First-principles data

At the RPBE//rev-vdW-DF2 level, *SiCl₃CH₂CHCH₂ → *SiCl₂CH₂CHCH₂ + *Cl on NiSi₂(111) (Si-terminated) shows a barrier height from the adsorbed reactant to the transition state of 1.30 eV and a transition-state energy referenced to the vapour-phase reactant of 1.32 eV.

At the r2SCAN+rVV10//rev-vdW-DF2 level, scission of a ring bond in cyclo[CCCHCHCHCH]*, yielding CCHCHCHCHC*, on Mo(110) (remark: the same calculation in rev-vdW-DF2 missed its lab check) shows a barrier height from the adsorbed reactant to the transition state of 0.83 eV.

At the optB88-vdW//rev-vdW-DF2 level, SiH₂Cl₂* dissociation to SiH₂Cl* + Cl* at the (211) surface of rhodium (remark: the same calculation in rev-vdW-DF2 missed its lab check; it probably has a faster way to split; the saddle is mainly another motion than the bond's breaking; further bonds break past the saddle) shows a barrier height from the adsorbed reactant to the transition state of 0.07 eV and a transition-state energy referenced to the vapour-phase reactant of -0.86 eV.

At the r2SCAN+rVV10//rev-vdW-DF2 level, the splitting of adsorbed Ta(NH)F into adsorbed TaNF and one hydrogen adatom on the nitrogen-terminated (101̄1) plane of epsilon-phase TaN (remark: the same calculation in rev-vdW-DF2 missed its lab check) shows a barrier height from the adsorbed reactant to the transition state of 0.77 eV.

At the rev-vdW-DF2 level, *Al(CH₃)ClI → *Al(CH₃)I + *Cl on Al₃Ti(110) (Al-terminated) (remark: this method missed its lab check) shows a barrier height from the adsorbed reactant to the transition state of 0.21 eV and a transition-state energy referenced to the vapour-phase reactant of -1.68 eV.

At the RPBE//rev-vdW-DF2 level, SiN* → N* + Si* on Ni-terminated δ-Ni₂Si(100) (b < a < c setting) shows a barrier height from the adsorbed reactant to the transition state of 0.96 eV.

According to RPBE//rev-vdW-DF2, the reaction CH2CHCHCH2O* → CH2CHCHCH2* + O* on Ru(0001) has a barrier height from the adsorbed reactant to the transition state of 0.70 eV.

According to optB88-vdW//rev-vdW-DF2, dissociation of adsorbed Ti(CH₃)Cl₂ into Ti(CH₃)Cl* and Cl* on Si-terminated C54 TiSi₂(111) (remark: the same calculation in rev-vdW-DF2 missed its lab check; a pose that displaces a surface atom is lower) has a barrier height from the adsorbed reactant to the transition state of 0.24 eV.

At the r2SCAN+rVV10//rev-vdW-DF2 level, the reaction HCl* → Cl* + H* on Si-terminated CoSi2(111) precovered with 8.1 Cl per nm² (cell cross-section 1.12 nm^2) (remark: the same calculation in rev-vdW-DF2 missed its lab check on clean surfaces' barriers; the surface itself rearranges; the barrier may be too high, as the path starts above the reactants' lowest state) shows a barrier height from the adsorbed reactant to the transition state of 1.83 eV and an Ea,rev (from separately adsorbed products) of 1.43 eV.

According to RPBE//rev-vdW-DF2, the reaction Al(CH3CH(CH2)CH3)(acac)* → Al(acac)* + CH3CH(CH2)CH3* on Al-terminated θ-CuAl2(001) (acac: acetylacetonate) has a barrier height from the adsorbed reactant to the transition state of 1.23 eV.

At the rev-vdW-DF2 level, SiICH₂CHCH₂ dissociation into CH₂CHCH₂ and SiI on the Si-terminated (011) surface of MnP-type RhSi (lattice axes b < a < c) (remark: this method missed its lab check) shows a barrier height from the adsorbed reactant to the transition state of 0.91 eV.

According to r2SCAN+rVV10//rev-vdW-DF2, the CHCHCH* fragmentation step giving C₂H₂* + CH* on a CoAl(110) slab with an Al/Co mixed termination (remark: the same calculation in rev-vdW-DF2 missed its lab check; the slab's lower magnetic state isn't used) has a barrier height from the adsorbed reactant to the transition state of 0.29 eV.

According to optB88-vdW//rev-vdW-DF2, the reaction CH2CHC* → CHCHC* + H* on Al-terminated RuAl(100) (remark: the same calculation in rev-vdW-DF2 missed its lab check) has a barrier height from the adsorbed reactant to the transition state of 1.30 eV.

According to rev-vdW-DF2, the MoSi₂(101̄1) surface reaction SiClI₃* → SiClI₂* + I* (hexagonal crystal structure, Si-terminated slab) (remark: this method missed its lab check; the saddle has no imaginary mode on a rigid slab) has a barrier height from the adsorbed reactant to the transition state of 0.26 eV and a transition-state energy referenced to the vapour-phase reactant of -0.45 eV.

According to rev-vdW-DF2, the reaction CH3CH(CH3)NCH(O)CHNCH(CH3)CH3* → iPr-dad* + O* on Ni(111) (iPr-dad: 1,4-diisopropyl-1,4-diazabutadiene) (remark: this method missed its lab check) has a barrier height from the adsorbed reactant to the transition state of 0.42 eV.

At the optB88-vdW//rev-vdW-DF2 level, SiHCH₃* → CH₃* + SiH* on Ru/Si-terminated RuSi(110) with the CsCl structure (remark: the same calculation in rev-vdW-DF2 missed its lab check) shows a barrier height from the adsorbed reactant to the transition state of 1.01 eV.

At the RPBE//rev-vdW-DF2 level, the reaction CO* → C* + O* on Ir(111) precovered with 3.9 CH per nm² (cell cross-section 1.03 nm^2) shows a barrier height from the adsorbed reactant to the transition state of 3.75 eV, an Ea,rev (from separately adsorbed products) of 1.71 eV, a transition-state energy referenced to the vapour-phase reactant of 2.19 eV and a TS energy shift, covered minus clean surface, gas-referenced of 0.50 eV.

According to rev-vdW-DF2, the surface reaction Mo(NH₂)(PF₃)₃(ads) → Mo(NH)(PF₃)₃(ads) + H(ads) on the Mo/N-terminated (001) plane of β-Mo₂N (remark: this method missed its lab check) has a barrier height from the adsorbed reactant to the transition state of 1.53 eV.

According to r2SCAN+rVV10//rev-vdW-DF2, the reaction Ni(tmeda)Cl2* → Ni(CH3N(CH2)CH2CH2N(CH3)CH3)Cl2* + H* on Ni/Si-terminated NiSi(111) precovered with 2.6 Si per nm² (1.54 nm² cell, tmeda: tetramethylethylenediamine) (remark: the same calculation in rev-vdW-DF2 missed its lab check on clean surfaces' barriers; an adsorbed state may be short-lived; may be bound too weakly, as this method favours another spin) has a barrier height from the adsorbed reactant to the transition state of 2.24 eV.

At the r2SCAN+rVV10//rev-vdW-DF2 level, the bond-breaking step that turns adsorbed Ti(NH₃)Br into adsorbed Ti(NH₂)Br plus hydrogen adatom on N/Ti-terminated TiN(100) (remark: the same calculation in rev-vdW-DF2 missed its lab check) shows a barrier height from the adsorbed reactant to the transition state of 0.49 eV.

At the RPBE//rev-vdW-DF2 level, the RhH(PF₃)₄* fragmentation step giving RhH(PF₃)₃* + PF₃* on a RhAl(110) slab with an Al/Rh mixed termination (remark: the reactant is unbound in this method, so this means little) shows a barrier height from the adsorbed reactant to the transition state of 1.21 eV.

According to RPBE//rev-vdW-DF2, *SiHI₃ → *SiI₃ + *H on TaSi₂(101̄2) (Si-terminated) (remark: the reactant is unbound in this method, so this means little) has a barrier height from the adsorbed reactant to the transition state of 0.33 eV.

At the rev-vdW-DF2 level, SiCl₄* dissociation to SiCl₃* + Cl* on Si-terminated PtSi(011) (cell axes ordered b < a < c) (remark: this method missed its lab check) shows a barrier height from the adsorbed reactant to the transition state of 0.52 eV and a transition-state energy referenced to the vapour-phase reactant of 0.13 eV.

At the rev-vdW-DF2 level, the reaction CCC* → C2* + C* on Si-terminated Mo5Si3(110) (remark: this method missed its lab check; the saddle has no imaginary mode on a rigid slab) shows a barrier height from the adsorbed reactant to the transition state of 1.79 eV.

At the r2SCAN+rVV10//rev-vdW-DF2 level, *SiBr₃I → *SiBr₂I + *Br on Mo₃Si(110) (Si-terminated) (remark: the same calculation in rev-vdW-DF2 missed its lab check; DFT didn't follow the whole path) shows a barrier height from the adsorbed reactant to the transition state of 0.09 eV and a transition-state energy referenced to the vapour-phase reactant of -0.79 eV.

According to RPBE//rev-vdW-DF2, the reaction Al(dmap)(CH3)2* → Al(dmap)(CH3)* + CH3* on Al/Ni-terminated NiAl(110) (dmap: 1-dimethylamino-2-propoxide) (remark: the reactant is unbound in this method, so this means little) has a barrier height from the adsorbed reactant to the transition state of 0.34 eV.

According to r2SCAN+rVV10//rev-vdW-DF2, surface decomposition of CH₃CHCH₃* to CH₃CCH₃* + H* on the Si termination of tetragonal-phase WSi₂(112) (remark: the same calculation in rev-vdW-DF2 missed its lab check; the barrier may be too low, as DFT didn't follow the whole path) has a barrier height from the adsorbed reactant to the transition state of 1.62 eV.

According to optB88-vdW//rev-vdW-DF2, CH₃CHCH₃* -> CH₃CHCH₂* + H* on γ-TiAl(110) with Al termination (remark: the same calculation in rev-vdW-DF2 missed its lab check) has a barrier height from the adsorbed reactant to the transition state of 1.01 eV.

At the optB88-vdW//rev-vdW-DF2 level, the reaction C2* → 2 C* on Co/Si-terminated CoSi(100) precovered with 15.4 Si per nm² (cell cross-section 1.17 nm^2) (remark: the same calculation in rev-vdW-DF2 missed its lab check on clean surfaces' barriers; the surface itself rearranges; the layer rearranges into a higher form than its reference, and a lower one may exist) shows a barrier height from the adsorbed reactant to the transition state of 1.10 eV, an Ea,rev (from separately adsorbed products) of 1.88 eV and a TS energy shift, covered minus clean surface, gas-referenced of -1.38 eV.

According to RPBE//rev-vdW-DF2, CH₃C(CH₂)N* dissociation to CH₃C(CH)N* + H* at the (110) surface of tungsten has a barrier height from the adsorbed reactant to the transition state of 0.37 eV.

At the r2SCAN+rVV10//rev-vdW-DF2 level, the reaction CHOH* → HCO* + H* on Sc/Si-terminated ScSi(010) (axes c < a < b) (remark: the same calculation in rev-vdW-DF2 missed its lab check; the program warned about an electronic state) shows a barrier height from the adsorbed reactant to the transition state of 0.67 eV.

At the rev-vdW-DF2 level, the dissociation of Al(CH₃CH(CH₂)CH₃)3F* into Al(CH₃CH(CH₂)CH₃)2F* and CH₃CH(CH₂)CH₃* on Al/Ir-terminated IrAl(110) (remark: this method missed its lab check; a bond is so stretched that an adsorbate may be little more than its pieces; the barrier may be far too high, as the path may not begin at the reactant's lowest pose; the path may not begin at the reactant's pose) shows a barrier height from the adsorbed reactant to the transition state of 0.76 eV.